Calculated properties

[PBEsol on HSE06 geometries] Al2SiO5 on GaN(0001), Ga dangling bond (backed by three N) with added F (charge 0; 0.2 Å into the GaN from the interface at the Ga face (0001) of GaN; nearest its centre are F at 0.9 Å, Ga at 0.9 Å and N at 2.1 Å) in a stack (remark: atoms' shifts narrowly missed their lab check; one small model of the interface): initial-state Ga 2p binding energy shift due to the defect, for a single atom 3.7 Å from the defect centre = 0.11 eV, initial-state Al 2p binding energy shift due to the defect, for a single atom 3.8 Å from the defect centre = -0.13 eV, initial-state Ga 2p binding energy shift due to the defect, for a single atom 3.8 Å from the defect centre = 0.12 eV, initial-state N 1s binding energy shift due to the defect, for a single atom 4.0 Å from the defect centre = 0.11 eV, initial-state Ga 2p binding energy shift due to the defect, for a single atom 4.0 Å from the defect centre = 0.15 eV
[PBEsol on HSE06 geometries] amorphous InGaZnO4 capped with amorphous Al2O3, Ga vacancy with added 2 H (charge -1; 2.3 Å into the amorphous InGaZnO4 from the interface; nearest its centre are Zn at 1.1 Å, O at 2.0 Å and O at 2.0 Å) in a stack (remark: atoms' shifts narrowly missed their lab check; one small model of the interface; includes a wider rearrangement of the stack; an unsure alignment; the passivant doesn't stay bonded at the defect): initial-state Ga 2p binding energy shift due to the defect, for a single atom 4.4 Å from the defect centre = 0.66 eV, average initial-state O 1s BE shift due to the defect for 2 atoms 4.6 Å from its center = 0.11 eV, initial-state Al 2p binding energy shift due to the defect, for a single atom 4.6 Å from the defect centre = -0.07 eV, initial-state Zn 2p binding energy shift due to the defect, for a single atom 4.6 Å from the defect centre = 0.40 eV, initial-state O 1s binding energy shift due to the defect, for a single atom 5.0 Å from the defect centre = 0.27 eV, initial-state O 1s binding energy shift due to the defect, for a single atom 5.2 Å from the defect centre = 0.35 eV
[PBEsol on HSE06 geometries] a-Al2O3/β-Ga2O3(-201), O vacancy (charge 0; 0.8 Å into the β-Ga2O3 from the interface; nearest its centre are Ga at 1.5 Å, Ga at 1.9 Å and Ga at 2.3 Å) in a stack (remark: atoms' shifts narrowly missed their lab check; one small model of the interface; the glass has partly ordered): initial-state Ga 2p binding energy shift due to the defect, for a single atom 1.5 Å from the defect centre = -0.11 eV, initial-state Ga 2p binding energy shift due to the defect, for a single atom 1.9 Å from the defect centre = 0.30 eV, initial-state Ga 2p binding energy shift due to the defect, for a single atom 2.3 Å from the defect centre = 0.43 eV, initial-state O 1s binding energy shift due to the defect, for a single atom 2.6 Å from the defect centre = 0.41 eV, initial-state O 1s core-electron binding energy shift (ΔCEBE) induced by the defect on one atom lying 2.7 Å from its centre, the lower in value of 2 classes at that radius = -0.14 eV, initial-state ΔBE(O 1s) due to the defect (single atom, higher ΔBE of 2 site types 2.7 Å from defect center) = 0.15 eV
[PBEsol on HSE06 geometries] Al2O3 layer on the (0001) surface of GaN, Ga vacancy (charge +3; 3.4 Å into the GaN from the interface at the Ga face (0001) of GaN; nearest its centre are N at 0.6 Å, N at 1.7 Å and N at 1.7 Å) in a stack (remark: atoms' shifts narrowly missed their lab check; one small model of the interface; the glass has partly ordered; includes a wider rearrangement of the stack; atoms move off their sites): initial-state Ga 2p core-electron binding energy shift (ΔCEBE) induced by the defect on one atom lying 3.1 Å from its centre, the lower in value of 2 classes at that radius = 0.28 eV, initial-state ΔBE(Ga 2p) due to the defect (single atom, higher ΔBE of 2 site types 3.1 Å from defect center) = 1.15 eV, initial-state Ga 2p binding energy shift due to the defect, for a single atom 3.2 Å from the defect centre = 0.21 eV, ground-state (initial-state) Ga 2p binding-energy shift due to the defect, averaged over 2 atoms 3.3 Å from the defect's centre, 3rd highest in value of the 3 sorts at that distance = 0.72 eV, initial-state Ga 2p core-level shift (CLS) in binding energy due to the defect for a single atom at 3.3 Å from its centre (2nd highest in value of 3 inequivalent sites there) = 1.08 eV, initial-state Ga 2p binding-energy shift caused by the defect (mean over 2 atoms 3.3 Å from the defect's centre, the highest in value of 3 sorts there) = 1.19 eV